DFT results

With r2SCAN with spin–orbit coupling, we obtain for holes in In2TeS5 [P1] a Seebeck coefficient α for a doping density of 1e+18/cm³ at 300 K of 716 uV/K, a Seebeck coefficient α for a doping density of 1e+19/cm³ at 300 K of 517 uV/K, a Seebeck coefficient α for a doping density of 1e+20/cm³ at 300 K of 321 uV/K and a Seebeck coefficient α for a doping density of 1e+21/cm³ at 300 K of 132 uV/K.

With r²SCAN, we obtain for tetragonal SnBa2O2Se2 [I4/mmm, tetragonal] a square root of the per-axis mean-square displacement (MSD) of Ba at 0 K of 0.038 angstrom, a square root of the per-axis mean-square displacement (MSD) of Sn at 0 K of 0.034 angstrom, a square root of the per-axis mean-square displacement (MSD) of O at 0 K of 0.066 angstrom and a square root of the per-axis mean-square displacement (MSD) of Se at 0 K of 0.042 angstrom.